Calculated properties

Formula	Symmetry	Functional	Change in cohesive energy on going from DFT to diffusion QMC [eV atom⁻¹]
LiYTeSe	R3m	diffusion Monte Carlo on cohesion (with LDA's fixed nodes, against r²SCAN+rVV10)	0.00
MgSiF6	R-3, rhombohedral	diffusion Monte Carlo on cohesion (with LDA's fixed nodes, against r²SCAN)	0.04
Ca3AsP	R3c, rhombohedral	diffusion Monte Carlo on cohesion (with LDA's fixed nodes, against r²SCAN)	-0.26
Be13C5N2	P-3m1	diffusion Monte Carlo on cohesion (with LDA's fixed nodes, against r²SCAN)	-0.27
MgB2C6	P21/c, monoclinic	diffusion Monte Carlo on cohesion (with LDA's fixed nodes, against r²SCAN)	-0.06
B2O3-I	-	diffusion Monte Carlo on cohesion (with LDA's fixed nodes, against r²SCAN+rVV10)	-0.11
Cs6BaCl8	Fm-3m, cubic	diffusion Monte Carlo on cohesion (with LDA's fixed nodes, against r²SCAN)	0.04
RbSrBr3	Cmcm, orthorhombic	diffusion Monte Carlo on cohesion (with LDA's fixed nodes, against r²SCAN)	0.11